Calculations on the reaction Si-N + CH3OH → Si-OCH3 + H-N of one molecule with one Si-N bond in hydrogenated amorphous silicon carbonitride (SiCN:H) with 39% H (modelled as Si36N22C28H54) (at one 1.76 Å bond picked as typical, with the attacked Si bonded to 4 N, and the leaving N to 1 H and 2 Si at angles of 112° and 113° to the bond) with r²SCAN on r²SCAN+rVV10 geometries (remark: not checked against measurements; the glass is a bond-switching model) yield a ΔE(free molecule + empty glass → pre-reaction complex) of -0.32 eV.